Simulation summary

BaYGaS4 (barium yttrium gallium sulfide) in P21/m, No. 11 by r2SCAN+rVV10 -> DOS effective mass md* of the conduction band 0.67 m_0, effective density of states in the conduction band at room temperature 1.4e+19 per cm³, CB1–CB2 separation 1.05 eV, hole effective mass mh* 0.86 m_0, valence band DOS mass 1.6 m_0, valence-band effective DOS at room temperature 5.3e+19 per cm³
SnOF2 in P21, No. 4 by r2SCAN meta-GGA -> DOS effective mass md* of the conduction band 0.36 m_0, effective density of states in the conduction band at room temperature 5.4e+18 per cm³, CB1–CB2 separation 2.98 eV, hole effective mass mh* 6.5 m_0, valence band DOS mass 9.2 m_0, valence-band effective DOS at room temperature 7e+20 per cm³
Li2MgCdAs2 (lithium magnesium cadmium arsenide) in P-4m2, No. 115 by r2SCAN meta-GGA -> DOS effective mass md* of the conduction band 0.14 m_0, effective density of states in the conduction band at room temperature 1.2e+18 per cm³, CB1–CB2 separation 0.42 eV, hole effective mass mh* 0.47 m_0, valence band DOS mass 1.1 m_0, valence-band effective DOS at room temperature 2.9e+19 per cm³
Nd3TaO7 in Cmcm by r2SCAN meta-GGA -> DOS effective mass md* of the conduction band 5.3 m_0, effective density of states in the conduction band at room temperature 3e+20 per cm³, CB1–CB2 separation 0.02 eV, hole effective mass mh* 1.9 m_0, valence band DOS mass 2.4 m_0, valence-band effective DOS at room temperature 9.5e+19 per cm³
RbIBr in I4/mmm by r2SCAN+rVV10 -> DOS effective mass md* of the conduction band 1.3 m_0, effective density of states in the conduction band at room temperature 3.6e+19 per cm³, CB1–CB2 separation 2.21 eV, hole effective mass mh* 2.1 m_0, valence band DOS mass 7.0 m_0, valence-band effective DOS at room temperature 4.6e+20 per cm³
BiMn(BO3)2 in P-1, No. 2 by r2SCAN+U -> DOS effective mass md* of the conduction band 2.5 m_0, effective density of states in the conduction band at room temperature 1e+20 per cm³, energy separation to the next conduction band of the same spin 1.98 eV, hole effective mass mh* 1.6 m_0, valence band DOS mass 1.9 m_0, valence-band effective DOS at room temperature 6.8e+19 per cm³
C12H11N3 in P21, No. 4 by r2SCAN+rVV10 -> DOS effective mass md* of the conduction band 10 m_0, effective density of states in the conduction band at room temperature 8.1e+20 per cm³, CB1–CB2 separation 0.00 eV, hole effective mass mh* 13 m_0, valence band DOS mass 19 m_0, valence-band effective DOS at room temperature 2e+21 per cm³
C12H12Cl4N2Pd in P-1, No. 2 by r2SCAN+rVV10 -> DOS effective mass md* of the conduction band 1.4 m_0, effective density of states in the conduction band at room temperature 4.2e+19 per cm³, CB1–CB2 separation 0.56 eV, hole effective mass mh* 4.0 m_0, valence band DOS mass 6.6 m_0, valence-band effective DOS at room temperature 4.2e+20 per cm³